r2SCAN+rVV10 gives polar orthorhombic (Pca21) HfO2 with Al on 3.12% of the cation sites and Ta on 3.12% of the cation sites (stress-free, one quasi-random Hf30AlTaO64 cell) a mean Born effective charge of Al of 3.50 e, a mean Born effective charge of Hf of 5.20 e, a mean Born effective charge of Ta of 6.21 e and a mean Born effective charge of O of -2.59 e.
r2SCAN+rVV10 gives wurtzite AlN with Sc on 25% of the cation sites ((0001) film at -3% biaxial strain, one quasi-random Al36Sc12N48 cell) a mean Born effective charge of Al (perpendicular to c) of 2.59 e, a mean Born effective charge of Al (along c) of 2.70 e, a mean Born effective charge of Sc (perpendicular to c) of 3.03 e, a mean Born effective charge of Sc (along c) of 3.16 e, a mean Born effective charge of N (perpendicular to c) of -2.70 e and a mean Born effective charge of N (along c) of -2.81 e.
r2SCAN+rVV10 predicts that tetragonal (P42/nmc) HfO2 with Al on 12.5% of the cation sites and compensating vacancies on 3.12% of the O sites (clamped to the polar phase's (001) plane at 0% biaxial strain, in its own lowest orientation, one quasi-random Hf28Al4O62 cell) (remark: the tetragonal cell is distorted, and is tetragonal only on average) has a mean Born effective charge of Al of 3.11 e, a mean Born effective charge of Hf of 5.10 e and a mean Born effective charge of O of -2.50 e.
r2SCAN+rVV10 predicts that monoclinic Hf<sub>0.5</sub>Zr<sub>0.5</sub>O<sub>2</sub>, space group P21/c, doped with aluminum (6.25% of cation sites) and containing 1.56% compensating oxygen vacancies (in-plane lattice fixed to the polar phase's (001) plane at -1% biaxial strain, most stable orientation of this phase, one Hf<sub>15</sub>Zr<sub>15</sub>Al<sub>2</sub>O<sub>63</sub> special quasirandom structure) has a mean Born effective charge of Al of 3.35 e, a mean Born effective charge of Hf of 5.12 e, a mean Born effective charge of Zr of 5.21 e and a mean Born effective charge of O of -2.57 e.
r2SCAN+rVV10 predicts that wurtzite AlN with Mg on 12.5% of the cation sites and Sn on 12.5% of the cation sites (stress-free, one quasi-random Al36Mg6Sn6N48 cell) has a mean Born effective charge of Al (perpendicular to c) of 2.55 e, a mean Born effective charge of Al (along c) of 2.69 e, a mean Born effective charge of Sn (perpendicular to c) of 3.18 e, a mean Born effective charge of Sn (along c) of 3.44 e, a mean Born effective charge of Mg (perpendicular to c) of 1.81 e and a mean Born effective charge of Mg (along c) of 2.00 e.
r2SCAN+rVV10 gives Y-doped wurtzite AlN with Y on 16.7% of cation sites ((0001) film, +2% epitaxial strain, one Al<sub>40</sub>Y<sub>8</sub>N<sub>48</sub> SQS supercell) a mean Born effective charge of Al (perpendicular to c) of 2.58 e, a mean Born effective charge of Al (along c) of 2.72 e, a mean Born effective charge of Y (perpendicular to c) of 3.16 e, a mean Born effective charge of Y (along c) of 3.47 e, a mean Born effective charge of N (perpendicular to c) of -2.68 e and a mean Born effective charge of N (along c) of -2.85 e.
r2SCAN+rVV10 predicts that wurtzite Al0.75Sc0.25N with Zn on 2.08% of the cation sites and Hf on 2.08% of the cation sites (stress-free, one quasi-random Al34Sc12HfZnN48 cell) has a mean Born effective charge of Al (perpendicular to c) of 2.61 e, a mean Born effective charge of Al (along c) of 2.73 e, a mean Born effective charge of Sc (perpendicular to c) of 3.01 e, a mean Born effective charge of Sc (along c) of 3.26 e, a mean Born effective charge of Zn (perpendicular to c) of 1.81 e and a mean Born effective charge of Zn (along c) of 1.90 e.
r2SCAN+rVV10 gives wurtzite Al<sub>0.67</sub>Sc<sub>0.33</sub>N with 4.17% Mg on the cation sublattice and 4.17% O on the anion sublattice (relaxed lattice parameters and positions (zero stress), one Al<sub>30</sub>Sc<sub>16</sub>Mg<sub>2</sub>N<sub>46</sub>O<sub>2</sub> SQS, no configurational averaging) a mean Born effective charge of Al (perpendicular to c) of 2.63 e, a mean Born effective charge of Al (along c) of 2.75 e, a mean Born effective charge of Sc (perpendicular to c) of 3.01 e, a mean Born effective charge of Sc (along c) of 3.29 e, a mean Born effective charge of Mg (perpendicular to c) of 1.90 e and a mean Born effective charge of Mg (along c) of 2.12 e.
r2SCAN+rVV10 predicts that AlN (wurtzite), Zn content 16.7% and Ge content 16.7% of cation sites (relaxed lattice parameters and positions (zero stress), one Al<sub>32</sub>Zn<sub>8</sub>Ge<sub>8</sub>N<sub>48</sub> SQS, no configurational averaging) has a mean Born effective charge of Al (perpendicular to c) of 2.59 e, a mean Born effective charge of Al (along c) of 2.72 e, a mean Born effective charge of Zn (perpendicular to c) of 1.81 e, a mean Born effective charge of Zn (along c) of 1.94 e, a mean Born effective charge of Ge (perpendicular to c) of 3.07 e and a mean Born effective charge of Ge (along c) of 3.21 e.
r2SCAN+rVV10 predicts that wurtzite AlN with P on 8.33% of the anion sites (stress-free, Al48P4N44 cell) has a mean Born effective charge of Al (perpendicular to c) of 2.55 e, a mean Born effective charge of Al (along c) of 2.75 e, a mean Born effective charge of N (perpendicular to c) of -2.64 e, a mean Born effective charge of N (along c) of -2.78 e, a mean Born effective charge of P (perpendicular to c) of -1.67 e and a mean Born effective charge of P (along c) of -2.40 e.
r2SCAN+rVV10 gives wurtzite-type Al<sub>0.67</sub>Sc<sub>0.33</sub>N containing O at 12.5% of anion sites and charge-balancing cation vacancies at 4.17% of cation sites (relaxed lattice parameters and positions (zero stress), one Al<sub>30</sub>Sc<sub>16</sub>N<sub>42</sub>O<sub>6</sub> SQS, no configurational averaging) a mean Born effective charge of Al (perpendicular to c) of 2.62 e, a mean Born effective charge of Al (along c) of 2.72 e, a mean Born effective charge of Sc (perpendicular to c) of 3.07 e, a mean Born effective charge of Sc (along c) of 3.32 e, a mean Born effective charge of N (perpendicular to c) of -2.74 e and a mean Born effective charge of N (along c) of -2.82 e.